According to r²SCAN on r²SCAN+rVV10 geometries, a surface N atom (bonded to H and Si, and to Hf of the adsorbate; accepting an H bond from N, donating an H bond to N; 0.1 Å above the adsorbate-free surface's top heavy atom) beside the adsorbed product of the step N-Hf(C5H5)(NMe2)2* + N2H4 → N-Hf(C5H5)(NMe2)(NHNH2)* + HNMe2 (earlier: HfCp(NMe2)3 binds at N-H and loses NMe2 as HNMe2) on β-Si3N4(0001) with 6.0 NH2 and 6.0 NH per nm² (coverage 0.67 per nm²) (remark: the product may have lower forms) has a Bader charge on N in the ground state of -1.81 e and a q_Bader(N) with the core hole (hole charge included) of -1.49 e.
At the r²SCAN on r²SCAN+rVV10 geometries level, an N atom (in a molecule with no bond to the surface; bonded to 3 H; accepting an H bond from O, donating an H bond to O) of intact adsorbed NH3 on a-SiO2 (4.1 OH/nm²) (surface concentration Γ = 0.69 nm⁻²) (remark: one small patch, and a learned potential made the glass; the surface is metastable, as it has a lower form) shows a Bader charge on N in the ground state of -1.24 e, a q_Bader(N) with the core hole (hole charge included) of -1.25 e and an extra electrons in the adsorbate's Bader volumes with the core hole relative to the ground state (overestimate of charge transfer) of 0.14.
According to r2SCAN, interstitial N paired with S incorporated on the N sublattice in aluminum nitride (charge 0, atom: N with 1 S at 1.67 Å and 3 Al at 1.80 to 2.10 Å, 1.7 Å from the defect) has a ground-state Bader charge of N of -1.96 e and a shift in the QTAIM atomic charge of N from its value in the defect-free crystal of 0.44 e.